First-principles data

[r2SCAN] cubic AlGa7As8 (F-43m), Pd interstitial, an ordered alloy: Bader charge on Pd for defect charge state q = 0 = -0.48 e
[harmonic transition-state theory on r2SCAN+rVV10//rev-vdW-DF2] the reaction CH3OH* → CH2OH* + H* on Rh(111) precovered with 1.9 acac per nm², 1.57 nm² cell, acac: acetylacetonate (remark: the same calculation in rev-vdW-DF2 missed its lab check on clean surfaces' barriers; the barrier may be too high, as the path starts above the reactants' lowest state; the slab's lower magnetic state isn't used): log10 of the forward rate coefficient in s⁻¹ at 200 °C = 5.6, log10 of the forward rate coefficient in s⁻¹ at 300 °C = 6.9, log10 of the forward rate coefficient in s⁻¹ at 400 °C = 7.8, log10 kb (s⁻¹ per site, unit coverages) at 300 °C = 7.8
[r2SCAN+rVV10] rock-salt MgO with 2 Ga and 2 Li on Mg sites in a 16-formula-unit supercell, lowest arrangement found, stress-free, space group P4/mmm (remark: not checked against measurements): maximum oxygen offset with respect to its site in the ideal structure = 0.11 Å
[HSE06] Si vacancy with added 3 H near the interface of SiO2 on 4H-SiC(11-20), 2.3 Å into the 4H-SiC from interface 1 (remark: one site in one model): total spin moment in charge state 0 = 1 μ_B, largest Hirshfeld atomic magnetic moment, on C, in charge state 0 = 0.56 μ_B
[r2SCAN] amorphous In-Ga oxide (In:Ga = 1:1), O atom (neighbours Ga at 1.94 Å (which has 5 O), Ga at 2.09 Å (6 O), In at 2.22 Å (5 O), In at 2.24 Å (6 O)), defect-free, quenched sample 5 (remark: not checked against measurements; a learned potential made the glass): initial-state ΔBE(O 1s) vs. the O mean in the defect-free film = 0.37 eV
[r2SCAN + T-matrix and Boltzmann transport] monoclinic HfO2 (P21/c), As on O's site, threefold O site, charge +5, As relaxed off the site, like an interstitial beside a vacancy, no free-carrier scattering, 1e20 defects/cm³, averaged over directions (remark: this method missed its lab check on dopants that give free carriers; the defect's scattering is probably a little low; the host's anharmonic force constants fit less well than usual): suppression of the phonon thermal conductivity at 300 K = 36 %, defect contribution to the thermal resistivity at 300 K = 42 m K/kW
[r2SCAN+rVV10] cubic rocksalt (B1) AlN with gallium and lutetium substituting 4.17% and 4.17% of the cations, respectively, stress-free, one quasi-random Al44Ga2Lu2N48 cell: average QTAIM atomic charge of Al = 2.54 e, average QTAIM atomic charge of Lu = 1.94 e, average QTAIM atomic charge of Ga = 1.78 e, average QTAIM atomic charge of N = -2.48 e
[HSE06-D3(BJ) on r2SCAN+rVV10 geometries] bilayer of MoSiGeN4 (N-Si-N-Mo-N-Ge-N from the bottom) on WSi2N4 in AbBcBbA CaAbAaC stacking, sites lettered from the bottom, anions in capitals, strained to a common lattice (remark: not checked against measurements): change in electrostatic potential from the bottom vacuum to the top vacuum = -725.3 mV
[TASK on r2SCAN geometries] In-site-doped In2O3 (Ia-3) with [Re]/([Re] + [In]) = 3.12% (9.5×10²⁰ cm⁻³), periodic array of neutral dopants, site beside 6 O, at the undoped r2SCAN lattice, site symmetry -3, no spin-orbit coupling (remark: not checked against measurements): majority-channel Re d-level centroid in the conduction band, E − E_VBM = 5.70 eV, lower edge of the majority-spin Re d band in the conduction band relative to the VBM = 5.51 eV, E_top(majority-spin Re d, CB) − E_VBM = 5.95 eV, occupation of the Re d level in the conduction band in the majority-spin channel = 0.0 %, share on Re of the majority-spin Re d level in the conduction band = 35 %
[r2SCAN+rVV10] a single Sb adatom on monolayer MoSe2: shortest adatom–Se bond length at the global-minimum site = 3.50 Å, zad − z_top(clean) at the lowest-energy site = 2.94 Å, Bader charge at the preferred adsorption site = 0.09 e, absolute value of the Hirshfeld-projected spin moment on the adatom, most stable site = 2.56 μ_B
[r2SCAN+rVV10] adsorbed Cu monomer at a type-B step (triangular microfacet) on Pd(111) (remark: the slab's magnetism may be an artefact): energy change for attachment to the step from the lower terrace, relative to the terrace site = -0.757 eV
[r2SCAN] cubic AlSc (Pm-3m), isolated [111] wire in vacuum, 0.58 nm in diameter,, 8 atoms per repeat, as Al4Sc4, 300 K, current along the wire (remark: not checked against measurements; partly reconstructed from the ideal cut; magnetic here, unlike the bulk, perhaps spuriously): ballistic conductance at E − EF = -0.2 eV = 1.67 G₀, ballistic conductance at E − EF = -0.1 eV = 1.04 G₀, ballistic conductance at E − EF = +0.1 eV = 1.57 G₀, ballistic conductance at E − EF = +0.2 eV = 2.52 G₀
[HSE06 on r2SCAN+rVV10 geometries] polar orthorhombic ZrO2 (space group 29) with a cation-site Sn fraction of 6.25%, (001) film at -2% biaxial strain, one quasi-random Zr30Sn2O64 cell, uniform polarization reversal with oxygen crossing the cation planes, through Pbcm: calculated bandgap (at the transition state) = 5.46 eV
[LAK ΔSCF on r2SCAN geometries] amorphous Ga-Zn oxide (Ga:Zn = 1:1), O atom (neighbours Ga at 1.83 Å (which has 4 O), Zn at 1.88 Å (3 O), Zn at 1.95 Å (4 O)), defect-free, quenched sample 3 (remark: not checked against measurements; a learned potential made the glass): ΔEB(O 1s) with respect to the pristine-film O average = -0.09 eV
[DD-RSH-CAM] MgZnO2 (Pmc21), Ta on Mg's site, an ordered alloy: free-to-bound emission linewidth at 300 K (hole capture in charge state +2) = 0.83 eV
[r2SCAN ΔSCF on r2SCAN+rVV10 geometries] low-cristobalite SiO2 (101) facet terminated by single silanols at 4.9/nm², Cl atom (bonded to Ga; one of 5 alike) of intact adsorbed Ga2Cl6, coverage 0.61 per nm² (remark: its lab check passed, but had no case like this; partly dissociated, with a bond stretched by over 18%): EB(Cl 2p3/2) (adsorbate-free surface E_vac = 0, calibrated to one experimental line) = 205.30 eV
[RPBE] ZrN (Fm-3m), in tension along [110], other stresses relaxed (remark: past the first instability in r2SCAN): tensile stress (true) at 37.5% extension = 40.2 GPa, tensile stress (true) at 40% extension = 39.7 GPa, tensile stress (true) at 42.5% extension = 38.9 GPa
[r2SCAN with half a core hole] amorphous Ga-Zn mixed oxide with a molar Ga-to-Zn ratio of 2:1, O atom (neighbours Ga at 1.82 Å (which has 4 O), Ga at 1.83 Å (4 O), Zn at 2.01 Å (5 O)), defect-free, quenched sample 7, 1 eV broadening, energy scale calibrated to ZnO's measured peak (remark: such values missed their lab check; a learned potential made the glass): O K-edge absorption threshold (taken at a cross-section of 0.25 Mb) = 532.42 eV, intensity-weighted mean energy of the O K-edge absorption (528–548 eV) = 539.24 eV, position of the 1st of 4 absorption peaks at the O K edge = 534.9 eV, position of the 2nd of 4 oxygen K-edge absorption peaks = 536.8 eV, position of the 3rd of 4 oxygen K-edge X-ray absorption peaks = 539.0 eV, O K-edge XAS peak position (4th of 4 peaks) = 544.6 eV
[ωB97X-D3(BJ)] gaseous Pt(CH3CH2O)F5: total dipole moment = 7.81 D
[harmonic transition-state theory on RPBE//rev-vdW-DF2] the reaction ScCp2Cl* → ScCp2* + Cl* on Al/Sc-terminated Al3Sc(111) precovered with 10.3 H per nm², 2.03 nm² cell (remark: any barrier to entering the layer is left out; may be too fast, as any rise to the separated fragments isn't counted): log10 of the reactive uptake coefficient at 300 °C, excluding site blocking by the layer = -14.0
[PBEsol on HSE06 geometries] HfZrO4 (Pc), Al on Hf's site next to F on O's site, polar orthorhombic phase, Hf and Zr in alternate (001) planes, charge -1, spin 1/2, on the O site with 2 Hf and 1 Zr at a mean 2.11 Å, about C1 symmetry, nucleus: Al with 5 O at 1.89 to 2.00 Å and 1 F at 1.93 Å, part of the defect, 4.05 Å from the atom with the most spin (remark: the isotropic part lacks core polarization): ²⁷Al isotropic hyperfine coupling constant = 0.83 MHz, b(²⁷Al) = (A∥ − A_iso)/2 = 0.18 MHz
[DD-PBE0 on HSE06 geometries] β-Ga2O3 (C2/m), Li substituting for Ga complexed with Ti substituting for Ga, charge +1, spin 1, on the Ga site with 4 O at a mean 1.84 Å and the Ga site with 6 O at a mean 2.00 Å, about C1 symmetry, nucleus: Li with 4 O at 1.84 to 1.95 Å, part of the defect, 1.93 Å from the atom with the most spin: ⁷Li Fermi contact coupling A_iso = -2.98 MHz, axial component b of the ⁷Li hyperfine tensor (A∥ = A_iso + 2b) = -1.22 MHz, nuclear quadrupole coupling constant of lithium-7 = 0.17 MHz, site spin magnetisation (Voronoi-cell integration) = -0.006 electrons
[r2SCAN] Na and In co-doped wurtzite ZnO (16.7% and 16.7% of cation sites, respectively), stress-free, one quasi-random Zn32Na8In8O48 cell (remark: the same calculation in r2SCAN+rVV10 missed its lab check; the gap is narrow, which makes responses unsure): high-frequency dielectric constant perpendicular to the c axis = 4.61, ε∞ (E ∥ c) = 4.74
[LAK on r2SCAN geometries] amorphous In-Ga oxide (In:Ga = 2:1), O atom (bonded to 2 In and 2 Ga at 1.85 to 2.34 Å), defect-free, quenched sample 6 (remark: such values missed their lab check; a learned potential made the glass): C_Q(¹⁷O) = 3.30 MHz
[RPBE on rescaled r2SCAN geometries] hexagonal TaN (P-62m), bound B–vacancy pair, with the vacancy on the Ta site,, the lowest of the inequivalent Ta sites, B next to 2 N, including the vacancy's formation, B taken from B2H6 with release of H2, removed Ta referred to the pure element (remark: not checked against measurements): heat of solution without zero-point correction = 3.85 eV, solution energy including r2SCAN zero-point energy = 3.53 eV
[optB88-vdW//rev-vdW-DF2] atomic I coadsorbed with a pre-existing CH3 adlayer (7.8 nm⁻²) on Si-terminated NbSi2(10-12), 1.53 nm² cell (remark: the same calculation in rev-vdW-DF2 missed its lab check on clean surfaces; the surface itself rearranges; may include a further rebuilding of the surface): binding energy to the surface (negative if bound) = -2.71 eV, change in adsorbate binding energy from the clean surface (positive = weakened, negative = strengthened) = 0.06 eV
[optB88-vdW//rev-vdW-DF2] process that consumes Ni(CO)4(g) and 2 Al(CH3)2Cl(g) to deposit NiAl(s) and evolve Al(CH3)Cl2(g), 4 CO(g) and 3 CH3(g) (remark: this method missed its lab check, putting depositions too far uphill): ΔE_elec of reaction = 7.04 eV, Gibbs reaction energy at 200 °C, all gases at 1 bar each = 3.44 eV, Gibbs reaction energy at 300 °C, all gases at 1 bar each = 2.79 eV, Gibbs reaction energy at 400 °C, all gases at 1 bar each = 2.14 eV
[r2SCAN on HSE06 geometries] alpha-Al2O3 (R-3c), Mg on Al's site next to Y on Al's site, charge +2, spin 3/2, about C1 symmetry, nucleus: Mg with 5 O at 1.89 to 2.41 Å, part of the defect, 2.52 Å from the atom with the most spin: CQ(²⁵Mg) = 16.4 MHz, site spin magnetisation (Voronoi-cell integration) = -0.001 electrons
[HSE06 on r2SCAN geometries] amorphous In-Zn mixed oxide with a molar In-to-Zn ratio of 1:2, H atom (neighbours Zn at 1.63 Å (which has 3 O), Zn at 1.69 Å (3 O), Zn at 2.20 Å (3 O); nearest O at 2.74 and 2.77 Å) at an O vacancy holding one H (charge -1; as H on metal; the missing O was bonded to 4 Zn; nearest metals Zn at 1.8 Å, Zn at 1.8 Å, Zn at 2.0 Å, Zn at 2.1 Å and Zn at 2.9 Å) (remark: such values missed their lab check, which had only other elements; a learned potential made the glass; it may ionize in a larger cell; metals trap two of the electrons, and in HSE06 such forms are almost never as stable as charge +1): ²H NMR quadrupolar coupling parameter C_Q = 0.058 MHz, electric-field-gradient (EFG) asymmetry η = 0.72
[r2SCAN] bixbyite In2O3, W substituting for In complexed with an O self-interstitial, charge +1, C1 symmetry, local vibrational mode: the 4th highest of 5, mostly of atoms other than the defect's O (remark: its lab check passed, but had no case like this): isotopic shift in harmonic frequency when the defect's ¹⁶O is replaced by ¹⁸O = -3.0 cm^-1
[HSE06 at r2SCAN's lattice] ZB InP, Be substituting for In complexed with a P-site vacancy, charge 0, Cs symmetry, local vibrational mode: the 2nd highest of 9: ω_harm (64-site cell, 1 k-point) = 559 cm^-1
[DD-r2SCAN] wurtzite GaN (P63mc), Si on Ga's site next to interstitial N, in its lowest form at each charge (remark: not checked against measurements): P_min (q = 0), lowest principal value of the elastic dipole tensor Pij (P > 0 for expansion) = 3.0 eV, second-largest principal component of the elastic dipole tensor for charge state 0 (positive if the defect expands the lattice) = 7.2 eV, largest principal value of the elastic dipole tensor in charge state 0 (positive for lattice expansion) = 15.6 eV